{"formula": "Pt(111) with adsorbed CH3CH2CH", "xc": "rev-vdW-DF2", "shortest C–Pt bond length between adsorbate and surface [angstrom]": 2.06, "longest intra-adsorbate C-H bond length [angstrom]": 1.12, "length of the longest C-C bond within the adsorbed species [angstrom]": 1.53}
{"formula": "ligand exchange [Ge(OH)5]⁻ + H⁺ + Cl⁻ → [GeCl(OH)4]⁻ + H2O in water", "xc": "PBE0-D3(BJ)/SMD//B3LYP-D4 with no outer waters and a literature proton hydration energy", "remark": "not checked against measurements, and ωB97M-V/SMD's mean absolute error on binding constants is 8.1 log units", "decimal logarithm of the equilibrium constant K at 25 °C": 13.7}
{"formula": "wz-AlN:Mg,V with 4.17% Mg and 2.08% V as percentages of all cation sites", "case": "stress-free, Al45Mg2VN48 SQS supercell, one configuration", "xc": "r²SCAN+rVV10", "longitudinal acoustic velocity along c (open circuit) [km s⁻¹]": 10.86}
{"formula": "HfO2 (orthorhombic, (100) orientation) on SiO2 (amorphous)", "case": "Hf atom (bonded to 7 O at 2.04 to 2.23 Å; 6.3 Å into the orthorhombic HfO2 from the interface) in a stack", "xc": "DFT-HSE06", "remark": "one small model of the interface", "IAO partial charge on Hf in the ground state [e]": 1.55}
{"formula": "amorphous In-Ga-Zn oxide (In:Ga:Zn = 2:2:1)", "case": "O atom (bonded to 1 In and 2 Ga at 1.83 to 2.17 Å), defect-free, quenched sample 8", "xc": "DFT-r2SCAN", "remark": "such values missed their lab check; a learned potential made the glass", "C_Q (e²qQ/h) of ¹⁷O [MHz]": 5.27, "quadrupolar asymmetry": 0.25}
{"formula": "surface-bound CN on the mixed Si/Ti-terminated (0001) plane of Ti5Si3", "case": "periodic surface cell of 1.44 square nanometres", "xc": "rev-vdW-DF2", "remark": "the surface itself rearranges; at best metastable in rev-vdW-DF2; the program warned about an electronic state", "Φ at 9.7 adsorbates per nm² [eV]": 6.26, "q_Bader per adsorbate (average, 9.7 nm⁻²) [e]": -1.57}
{"formula": "H⁻ formation from gaseous CHClI by electron-induced ion-pair dissociation, leaving CClI⁺", "xc": "PBE0-D3(BJ)//ωB97X-D3(BJ)", "remark": "not checked against measurements", "thermodynamic threshold energy at 0 K [eV]": 11.71}
{"formula": "gaseous RuF2Cl2⁺", "case": "doublet, cation of: dichlorodifluororuthenium", "xc": "ωB97X-D3(BJ)", "Ru–F distance (center to ligand) [angstrom]": 1.758, "Ru–Cl distance (center to ligand) [angstrom]": 2.113, "∠Cl–Ru–Cl [°]": 98, "Cl-Ru-F bond angle (min.) [°]": 106, "θ_max(Cl–Ru–F) [°]": 107, "∠F–Ru–F [°]": 129}
{"formula": "gas-phase reaction ZrCl2(NMe2)2 → ZrCl2(NMe2) + NMe2", "xc": "a collision-limit estimate on ωB97M-V//PBE0-D3(BJ)", "remark": "not checked against measurements", "log₁₀ of the upper-bound high-pressure-limit rate coefficient in s⁻¹ at 200 °C": -21.4, "log₁₀ of the upper-bound high-pressure-limit rate coefficient in s⁻¹ at 300 °C": -14.3, "log₁₀ of the upper-bound high-pressure-limit rate coefficient in s⁻¹ at 400 °C": -9.4}
{"formula": "the gas-phase dissociative ionization e⁻ + ZrCpCl3 → ZrCpCl2⁺ + Cl + 2 e⁻", "xc": "ωB97M-V//ωB97X-D3(BJ)", "remark": "not checked against measurements", "thermodynamic threshold energy at 0 K [eV]": 11.61}
{"formula": "Mo((CH3)3CN)2(N(CH3)2) adsorbed on Mo(321)", "xc": "r²SCAN+rVV10//rev-vdW-DF2", "remark": "the same calculation in rev-vdW-DF2 missed its lab check", "formation energy referenced to solid Mo and gas-phase CH4, NH3 and H2 [eV]": 3.93}
{"formula": "the gas-phase reaction CH3CH2CH2CH3 → 2 C2H5", "xc": "PBE0-D3(BJ)", "ΔHr(T = 298 K) [kJ/mol]": 353.1, "ΔrS at 298 K, 1 bar [J/(mol K)]": 211}
{"formula": "GaCl3 adsorbate on bixbyite In2O3(111) bearing 10.1 F per nm² from fluorination", "case": "non-dissociative adsorption, θ = 0.56 nm⁻²", "xc": "RPBE-D3//r²SCAN+rVV10", "remark": "not checked against measurements; one of several forms of this termination; counts from the monomer, though the vapour can be largely dimers; a bond of the surface opens", "Ead (negative values indicate attraction to the surface) [eV]": -1.49}
{"formula": "wz-GaN", "case": "0% biaxially strained (0001) film, concerted polarization flip through the flat-layered hexagonal structure", "xc": "RPA@r²SCAN on r²SCAN+rVV10 geometries", "remark": "not checked against measurements", "polarization reversal barrier [meV per formula unit]": 597.7}
{"formula": "reaction Rh(cyclo[CH2CHCHCHCHCH])(MeCp)* → Rh(MeCp)* + cyclo[CH2CHCHCHCHCH]* on Rh(211)", "xc": "rev-vdW-DF2", "r(Rh···C) of the scissile bond in the transition structure [angstrom]": 3.12, "absolute value of the transition-state imaginary frequency, frozen slab [cm-1]": 91, "net QTAIM charge on the adsorbate in the transition state [e]": -0.18, "zero-point energy correction to the forward activation energy [eV]": -0.01}
{"formula": "reaction MnCl2(g) → MnCl(g) + Cl(g)", "xc": "CCSD(T)//ωB97X-D3(BJ)", "remark": "not checked against measurements", "bond strength (BDE, 0 K) [eV]": 4.50}
{"formula": "isolated neutral Ca–Cs diatomic system", "case": "best candidate found for the electronic ground state", "xc": "scalar-relativistic r²SCAN", "E(next) − E(lowest) for the electron configurations found at R = 3.5 Å [eV]": 0.17, "E(next) − E(lowest) for the electron configurations found at R = 3.75 Å [eV]": 0.03, "E(next) − E(lowest) for the electron configurations found at R = 4 Å [eV]": 0.20}
{"formula": "4H-SiC", "case": "point defect Al_C, 4H, hexagonal carbon site, -1 charge state, defect density 1e20 cm⁻³, electron-phonon scattering neglected, isotropic average", "xc": "r²SCAN + T-matrix and Boltzmann transport", "remark": "this method missed its lab check on dopants that give free carriers; the defect's scattering is probably a little low", "phonon thermal conductivity at 300 K with mean free paths limited to 20 nm by boundary scattering [W/(m·K)]": 23.2, "phonon thermal conductivity at 300 K with mean free paths limited to 100 nm by boundary scattering [W/(m·K)]": 48.1, "phonon thermal conductivity at 300 K with mean free paths limited to 1000 nm by boundary scattering [W/(m·K)]": 93.7}
{"formula": "SiO2/Si0.75Ge0.25(001) strained to Si", "case": "Si dangling bond (backed by two Si and one Ge, a model of the Pb1 centre) near the interface, 1.0 Å into the Si0.75Ge0.25 from interface 1, total charge -1, reaction: Si-H + H in a bond of the channel → bare Si + H2", "xc": "DFT-HSE06", "remark": "one path at one site in one model; the bonds that change differ from those named; the products have a lower arrangement; this method missed its lab check", "barrier height for the reverse reaction [eV]": 1.07}
{"formula": "N on O's site in amorphous In-Ga oxide (In:Ga = 1:5)", "case": "at an O site originally bonded to Ga at 1.87 Å, Ga at 1.94 Å, In at 2.16 Å", "xc": "DFT-HSE06", "remark": "a learned potential made the glass; not checked against measurements, and a related check on crystals missed; a single hole may be bound too weakly; one site in one model", "(0/−) level's depth below the conduction band minimum [eV]": 1.63, "(0/−) level relative to the valence band maximum [eV]": 1.50}
{"formula": "corundum (Al2O3)", "case": "(C_Al + O_i) complex, most favourable atomic arrangement for each defect charge", "xc": "DFT-r2SCAN", "remark": "not checked against measurements", "(+/−) level relative to the valence band maximum [eV]": 2.08, "d(ET − EV)/dp, +1/-1 level [meV/GPa]": 17, "∂(E_CBM − ε(+1/-1))/∂P [meV/GPa]": 33}
{"formula": "α-quartz SiO2", "case": "(Sn_Si + H_i) complex, charge +1, C1 symmetry, local vibrational mode: the 2nd highest of 2, a bend or wag of H across its bond to O", "xc": "PBEsol at r²SCAN's lattice", "remark": "may lie within the host's longitudinal optical band", "harmonic frequency [cm-1]": 1217}
{"formula": "an O vacancy near the interface of amorphous Al2O3 on amorphous InGa3Zn2O8", "case": "1.1 Å into the amorphous InGa3Zn2O8 from interface 1, at a site bonded to 2 Ga + 1 In", "xc": "HISS", "remark": "one site in one model; one charge is only metastable; the glass itself may hold the carrier; a lower structure may be missing; the same calculation in HSE06 missed its lab check", "(+2/0) charge transition level above the VBM of amorphous InGa3Zn2O8 [eV]": 4.28}
{"formula": "bare TiN(100)", "case": "C atom (bonded to 2 N, and to Ti of the surface) of intact adsorbed 1,3-dimethylimidazol-2-ylidene, coverage 0.86 per nm²", "xc": "r²SCAN+rVV10", "interatomic distance between bonded C and N atoms [angstrom]": 1.37, "adsorbate–substrate bond distance d(C–Ti) [angstrom]": 2.31, "height above the topmost non-hydrogen atom of the adsorbate-free surface [angstrom]": 2.3}